{"formula": "Ba₂Ru₂Ga₅", "sg": "P4/mmm", "xc": "r²SCAN", "stiffness coefficient c11 [GPa]": 195, "stiffness coefficient c12 [GPa]": 3.6, "stiffness coefficient c13 [GPa]": 21.6, "stiffness coefficient c33 [GPa]": 69.8, "stiffness coefficient c44 [GPa]": 13.5, "stiffness coefficient c66 [GPa]": 5.9}
{"formula": "Nb₄AuZnC₂", "sg": "P-6m2", "xc": "r²SCAN", "E_f [eV atom⁻¹]": -0.45}
{"formula": "YAtBr₂", "sg": "C2/m", "xc": "r2SCAN+rVV10", "effective mass of electrons [mₑ]": 0.89}
{"formula": "La2CoScO6", "sg": "Fm-3m", "xc": "r2SCAN+U", "energy above the convex hull [meV atom⁻¹]": 44, "mass density [g/cm3]": 6.68}